Calculated properties

interstitial F in a heterostructure of monoclinic HfO2(010) between TiN(001) electrodes, 2.3 angstrom beneath interface no. 1 within the electrode, 9.4×10¹³ per square centimetre; HSE06 (remark: one site in one model; the defect moves or rebonds away from this site; not checked against measurements); E_form (E_F = electrode Fermi level, μ referenced to molecular F2): 1.12 eV